the reaction HCOOH* → CHOH* + O* on Ru(0001) precovered with 9.8 O per nm², 1.02 nm² cell | optB88-vdW//rev-vdW-DF2 (remark: not checked against measurements) | ΔE of reaction with adsorbates at infinite separation 0.65 eV
CH2N* dissociation into HCN* + H* on ScSi(010) (Sc/Si termination, c < a < b setting) | r2SCAN+rVV10//rev-vdW-DF2 (remark: not checked against measurements) | ΔE of reaction with adsorbates at infinite separation 0.18 eV
reaction C2H2* → 2 CH* on Al/Cu-terminated θ-CuAl2(101) | r2SCAN+rVV10//rev-vdW-DF2 (remark: not checked against measurements) | ΔE of reaction with adsorbates at infinite separation 0.80 eV
CHCHC(ads) → CHCC(ads) + H(ads) on clean Si-terminated ZrSi2(021), axes c < a < b | optB88-vdW//rev-vdW-DF2 (remark: not checked against measurements) | ΔE of reaction with adsorbates at infinite separation 0.23 eV
clean (110) surface of GaP, etch step (*P)2(*PH)GaF → the surface without it + GaF(g) (GaF leaving; once the site has reacted with 1 HF), 1.25 nm² surface cell | RPBE//r2SCAN+rVV10 (remark: not checked against measurements) | overall reaction energy to the desorbed products 1.90 eV | energy change on desorption of the gaseous product 0.47 eV
Si(111), with one H on each top Si atom, etch step (*Si)SiF3 + F(g) → *Si• + SiF4(g) (F• breaking the last Si-Si back bond), 1.15 nm² cell | r2SCAN+rVV10 (remark: not checked against measurements; its electronic state is in doubt) | ΔE_rxn (separated reactants → adsorbed products, before desorption) -3.99 eV | energy change on desorption of the gaseous product 0.22 eV
reaction Al(CH3CH(CH2)CH3)2(iPr-amd)* → Al(CH3CH(CH2)CH3)(iPr-amd)* + CH3CH(CH2)CH3* on Al/Cu-terminated η2-CuAl(001) (axes b < c < a), iPr-amd: N,N'-diisopropylacetamidinate | optB88-vdW//rev-vdW-DF2 (remark: this method puts whole depositions too far uphill) | ΔE of reaction with adsorbates at infinite separation -1.06 eV
the reaction O2* → 2 O* on Ir(111) precovered with 7.8 Cl per nm², 1.03 nm² cell | r2SCAN+rVV10//rev-vdW-DF2 (remark: not checked against measurements; the layer rearranges into a higher form than its reference, and a lower one may exist; the search may have missed a lower arrangement of the layer) | ΔE of reaction with adsorbates at infinite separation -1.54 eV
otherwise hydrogen-terminated Ge(110) surface, reaction Cl* + H* → HCl(g) (recombinative desorption) at two top atoms that face each other across a trough (Ge-Cl and Sn-H), 1.36 nm² surface cell | RPBE//r2SCAN+rVV10 (remark: not checked against measurements) | reaction energy with products at infinite separation 1.24 eV
Cu(111)-mediated cleavage SiH3N(C(CH3)(NCH(CH3)2))(CH(CH3)2)_ads → iPr-amd_ads + SiH3_ads, iPr-amd: N,N'-diisopropylacetamidinate | r2SCAN+rVV10//rev-vdW-DF2 (remark: not checked against measurements; a lower, chelated state may have been missed) | ΔE of reaction with adsorbates at infinite separation -0.11 eV
amorphous InGaZnO4 network, reaction In-O + HBr → In-Br + H-O of one molecule with one In-O bond, site-averaged over 3 representative bonds | r2SCAN on r2SCAN+rVV10 geometries (remark: the same calculation in r2SCAN+rVV10 missed its lab check on reaction energies; a learned potential made the glass; the search is unsure in glasses with a metal; at some sites the attacked bond doesn't fully break) | ΔrE relative to the infinitely separated molecule and glass, negative if exoergic 2.03 eV
dissociation of adsorbed HCN into CH* and N* on Al-terminated Ni2Al3(10-11) | RPBE//rev-vdW-DF2 (remark: not checked against measurements) | ΔE of reaction with adsorbates at infinite separation -1.91 eV
fluorinated bixbyite-phase In2O3(111), surface F density 10.1 nm⁻², etch step *InF3 + *O + HF(g) + HF(g) → *InF3-F + *O-H + HF(g) (HF splitting its H-F bond over InF3 and O, with a second HF as the proton's relay), at a site with one In that starts bonded to O at 2.09, O at 2.17, O at 2.29, F at 2.11, F at 2.16 and F at 2.24 Å, 1.78 nm² cell | rev-vdW-DF2//r2SCAN+rVV10 (remark: not checked against measurements; a surface atom is also pulled from its site; the surface has many forms, and lower ones may exist) | reaction energy from separated reactants to separated products -0.14 eV | ΔE (separated reactants → adsorbed products) -0.59 eV | E_des of the gaseous product 0.45 eV
H/Ge(001)-(2×1) (H on the remaining sites, one Ga at the other end of the first atom's dimer), reaction Cl* + H* → HCl(g) (recombinative desorption) at neighbouring atoms of two dimers in one row (Ge-Cl and Ge-H), no H bonded to Ga, surface unit cell of 2.56 nm² | HSE06-D3(BJ)//r2SCAN+rVV10 (remark: not checked against measurements) | reaction energy with products at infinite separation 2.17 eV
the reaction Mo((CH3)3CN)2(NH3)* → Mo((CH3)3CN)2(NH2)* + H* on Mo/N-terminated β-Mo2N(001) | optB88-vdW//rev-vdW-DF2 (remark: this method puts whole depositions too far uphill; the program warned about an electronic state) | ΔE of reaction with adsorbates at infinite separation -0.73 eV
amorphous Na2Si2O5, reaction Na-O + NH3 → Na-NH2 + H-O of one molecule with one Na-O bond, at one 2.24 Å bond picked as typical, with the attacked Na bonded to 5 O, and the leaving O to 1 Si and 3 Na at angles of 86°, 116° and 120° to the bond | r2SCAN on r2SCAN+rVV10 geometries (remark: the same calculation in r2SCAN+rVV10 missed its lab check on reaction energies; a learned potential made the glass; other bonds change too; the search is unsure in glasses with a metal; the attacked bond doesn't fully break; includes a lasting rearrangement of the glass) | ΔrE relative to the infinitely separated molecule and glass, negative if exoergic 1.50 eV
amorphous Zn2SiO4 network, reaction Zn-O + H2 → Zn-H + H-O of one molecule with one Zn-O bond, one site picked for a low TS, d(Zn–O) = 3.36 Å, CN(attacked Zn) = 3 O, CN(leaving O) = 1 Si + 2 Zn, angles to the bond at O = 65°, 113°, 139° | r2SCAN on r2SCAN+rVV10 geometries (remark: the same calculation in r2SCAN+rVV10 missed its lab check on reaction energies; a learned potential made the glass; other bonds change too; the search is unsure in glasses with a metal; reducing the cations instead may be far more favourable; the attacked bond doesn't fully break; counted from a lower form of the glass) | ΔrE relative to the infinitely separated molecule and glass, negative if exoergic -0.45 eV
SiH2Cl2* → SiHCl2* + H* step on Si-terminated Mo3Si(110) at a N(CH3)2 precoverage of 3.7 nm⁻², surface cell area 1.35 nm² | optB88-vdW//rev-vdW-DF2 (remark: not checked against measurements; the layer rearranges into a higher form than its reference, and a lower one may exist; the search may have missed a lower arrangement of the layer) | ΔE of reaction with adsorbates at infinite separation 0.24 eV
amorphous LaAlO3 network, reaction Al-O + H2 → Al-H + H-O of one molecule with one Al-O bond, at one typical 1.76 Å bond of the attacked AlO4 unit, leaving O shared by 2 Al and 1 La, its other bonds at 113° and 125° to this one | r2SCAN on r2SCAN+rVV10 geometries (remark: the same calculation in r2SCAN+rVV10 missed its lab check on reaction energies; a learned potential made the glass; other bonds change too; the search is unsure in glasses with a metal; the attacked bond doesn't fully break) | ΔrE relative to the infinitely separated molecule and glass, negative if exoergic 1.70 eV
reaction iPr-dad* → CH3CH(CH2)NCHCHNCH(CH3)CH3* + H* on Al-terminated NiAl(100), iPr-dad: 1,4-diisopropyl-1,4-diazabutadiene | rev-vdW-DF2 (remark: not checked against measurements) | ΔE of reaction with adsorbates at infinite separation -0.58 eV
reaction Rh(MeCp)(chd)* → Rh(cyclo[C(CH2)CHCHCHCH])(chd)* + H* on Rh(100), chd: 1,3-cyclohexadiene | RPBE//rev-vdW-DF2 (remark: this method puts whole depositions too far uphill; an adsorbed state has a lower form, perhaps behind a barrier; an adsorbate's ring lies on the surface, and has nearly left its metal) | ΔE of reaction with adsorbates at infinite separation -1.87 eV
the reaction NiCl2* → NiCl* + Cl* on Ni/Si-terminated NiSi(111) precovered with 5.2 CH3 per nm², 1.16 nm² cell | r2SCAN+rVV10//rev-vdW-DF2 (remark: this method puts whole depositions too far uphill; the layer rearranges into a higher form than its reference, and a lower one may exist; it may split as it lands) | ΔE of reaction with adsorbates at infinite separation -0.06 eV
reaction H2* + Cl* → HCl* + H* on Ni-terminated δ-Ni2Si(100) (axes b < a < c) precovered with 5.7 Cl per nm², surface cell area 1.05 nm² | rev-vdW-DF2 (remark: not checked against measurements; an adsorbed state may be short-lived) | ΔE of reaction with adsorbates at infinite separation 0.46 eV
Ge(100)-(2×1), with one H on each dimer atom, etch step (*Ge)2(*GeH)Ge(OCH3) + HCl(g) → (*Ge)2GeCl(OCH3) + *GeH2 (HCl breaking the Ge-Ge dimer bond), 1.28 nm² cell | r2SCAN+rVV10 (remark: not checked against measurements) | energy of the product state with respect to the non-interacting reactants -0.69 eV